DFT results

| Compound | System | Theory | Remark | E_seg relative to an interstitial site in bulk Mo (negative if bound) [eV] |
|---|---|---|---|---|
| O at the Σ13 (431)[-111] symmetric tilt grain boundary in bcc Mo | most stable interstitial site, one solute atom per 1.01 nm² | r2SCAN | this method missed its lab check | -2.27 |